Computed values

| Compound | Space group | Case | Functional | (S²σ/τ)_max at T = 300 K [×10¹⁰ W/(m K² s)] | (S²σ/τ)_max at T = 600 K [×10¹⁰ W/(m K² s)] | (S²σ/τ)_max at T = 900 K [×10¹⁰ W/(m K² s)] |
|---|---|---|---|---|---|---|
| hexagonal elpasolite AlNaCs$_2$F$_6$ | R$\bar{3}$m, No. 166 | electrons | r2SCAN+SOC | 2.8 | 7.8 | 14 |
| trizinc diarsenate | P2$_1$/c, No. 14 | electrons | HSE06+SOC | 2.5 | 7.0 | 13 |
| ScPSe$_2$S$_2$ | P$\bar{1}$, No. 2 | holes | r2SCAN+SOC | 16 | 32 | 42 |
| SrTa2O6 | P-31m | holes | r2SCAN+SOC | 22 | 33 | 34 |